DFT results

| compound | space group | case | method | remark | result |
|---|---|---|---|---|---|
| uncovered (0001) face of ruthenium | - | band of the bend of CH bonded to two C and Ru (mixed with the skeletal bend at CH bonded to two C and Ru; the 5th highest in wavenumber of 7 such; one mode per cell) at the reacting site after the step aniline → NHPh* + H* (aniline dissociates at a bond to H), in-plane cell area of 1.0 nm² | rev-vdW-DF2 | such values missed their lab check in r2SCAN+rVV10; the product may have lower forms | ω_harm 960 cm-1 |
| hydroxylated α-Al2O3(0001) surface with 15.3 bridging OH groups per nm² | - | band of the bend of OH bonded to two Al (one mode per cell) at the reacting site before the step O-HfCl3* + H2O → O-HfCl2(OH)* + HCl (earlier: HfCl4 binds at O-H and loses Cl as HCl), in-plane cell area of 1.4 nm² | r2SCAN+rVV10 | such values missed their lab check in r2SCAN+rVV10 | ω_harm 938 cm-1 |
| H-covered 4H-SiC(000-1) with bilayer steps | - | band of the Si-H stretch of SiH bonded to three C (one mode per cell) at the reacting site before the step SiH2(g) + H* → SiH3* (at a surface Si atom at a step's edge; with very narrow terraces), 2.6 nm² cell | rev-vdW-DF2 | - | ω_harm 2065 cm-1 |
| otherwise hydrogen-saturated 2×1 silicon (001) surface | - | band of the scissor of GeH2 bonded to two Si (one mode per cell) at the reacting site before the step Cl* + H* → HCl(g) (with one atom from each of two neighbouring top atoms that aren't dimerised (SiH-Cl and GeH-H); each site atom also has an outer H), in-plane cell area of 2.4 nm² | PBEsol | - | ω_harm 796 cm-1 |
| a-SiO2 (4.1 OH/nm²) | - | band of the rock of CH3 bonded to N (mixed with the antisymmetric N-C stretch of CH3 bonded to N; the 4th highest in wavenumber of 4 such; one mode per cell) at the reacting site before the step O-H* + O-SiMe2(NMe2)* → (O)2SiMe2* + HNMe2 (earlier: SiMe2(NMe2)2 binds at O-H and loses NMe2 as HNMe2), in-plane cell area of 1.5 nm² | PBEsol | such values missed their lab check in r2SCAN+rVV10; one small patch, and a learned potential made the glass | ω_harm 1030 cm-1 |
| diamond-cubic germanium | #227 | (N_{Ge} + H_{i}) complex, at the measured lattice, charge 0, C3v symmetry, local vibrational mode: the 2nd highest of 4, a bend or wag of H across its bond to N, 2-fold degenerate | HSE06 | - | ω_harm (64-site cell, 1 k-point) 1099 cm-1 |
| monoclinic zirconia | #14 | (N_{O} + H_{i}) complex, charge 0, at a 3-fold site of O, C1 symmetry, local vibrational mode: the highest of 2, mainly a stretch of N-H | RPBE at r2SCAN's lattice | - | harmonic vibrational wavenumber 3338 cm-1 |
| gaseous TeHI⁻ | - | doublet, anion of: hydridoiodotellurium | ωB97X-D3(BJ) | - | harmonic frequency ω_1 (of 3 modes, lowest first) 111 cm-1; harmonic frequency ω_2 (of 3 modes, lowest first) 328 cm-1; harmonic frequency ω_3 (of 3 modes, lowest first) 2187 cm-1 |
| hydroxylated monoclinic HfO2(-111), with 2.3 terminal OH and 2.3 bridging OH per nm² | - | band of the Hf-O stretch of OH bonded to Hf (one mode per cell) at the reacting site after the step O-H* + HfI4 → O-HfI3* + HI, 1.3 nm² cell | PBEsol | such values missed their lab check in r2SCAN+rVV10; the product may have lower forms | ω_harm 565 cm-1 |
| alpha-gallium nitride | - | (Li_{Ga} + Si_{Ga}) complex, charge -1, Cs symmetry, local vibrational mode: the 4th highest of 5 found about its light atoms, in a phonon gap | r2SCAN | its lab check passed, but had no case like this; further local modes may be missing | harmonic vibrational wavenumber 404 cm-1; harmonic frequency with the defect's ²⁸Si replaced by ³⁰Si 398 cm-1 |
| hydroxylated bixbyite Y2O3(111) surface with 3.1 bridging OH/nm² | - | band of the O-H stretch of OH bonded to three Y (6 modes per cell), in-plane cell area of 1.9 nm² | r2SCAN+rVV10 | such values missed their lab check in r2SCAN+rVV10 | harmonic freq. (intensity-weighted avg.) 3811 cm-1; 0→1 transition wavenumber (Morse oscillator estimate) 3624 cm-1; harmonic frequency of the deuterated isotopologue (D replacing H) 2774 cm-1 |
| zinc-blende GeSi | - | (Ga_{Si} + H_{i}) complex, an ordered alloy, charge 0, Cs symmetry, local vibrational mode: the highest of 4 found about its light atoms, mainly a stretch of Ge-H | r2SCAN | rough, as the stretch pulls hard on its neighbours | harmonic vibrational wavenumber 2182 cm-1; ω_harm (64-site cell, 1 k-point) 2078 cm-1; wavenumber ν̃ in the harmonic approximation for ²H on the defect's H site 1548 cm-1 |
| β-Si3N4(0001) with surface densities of 6.0 nm⁻² for NH2 and 6.0 nm⁻² for NH | - | band of the rock of NH2 bonded to Si (4 modes per cell) at the reacting site before the step N-H* + Hf(MeCp)2Me(OMe) → N-Hf(MeCp)2(OMe)* + CH4, in-plane cell area of 1.5 nm² | r2SCAN+rVV10 | such values missed their lab check in r2SCAN+rVV10 | harmonic freq. (intensity-weighted avg.) 870 cm-1; harmonic frequency of the deuterated isotopologue (D replacing H) 681 cm-1 |
| hafnon (hafnium silicate) | - | (Si_{Hf} + V_{O}) complex, charge +2, Cs symmetry, local vibrational mode: the 4th highest of 5, mostly of atoms other than the defect's Si, in a phonon gap | r2SCAN | its lab check passed, but had no case like this | harmonic vibrational wavenumber 786 cm-1 |
| Mo(110), with half a layer of O in threefold hollows (2×1) | - | band of the antisymmetric Mo-O stretch of O bonded to three Mo (the lower in wavenumber of 2 such; 8 modes per cell), in-plane cell area of 1.1 nm² | PBEsol | such values missed their lab check in r2SCAN+rVV10 | harmonic freq. (intensity-weighted avg.) 388 cm-1 |
| gaseous InClI⁻ | - | singlet, anion of: chloroiodoindium | ωB97X-D3(BJ) | - | harmonic frequency ω_1 (of 3 modes, lowest first) 68 cm-1; harmonic frequency ω_2 (of 3 modes, lowest first) 145 cm-1; harmonic frequency ω_3 (of 3 modes, lowest first) 248 cm-1 |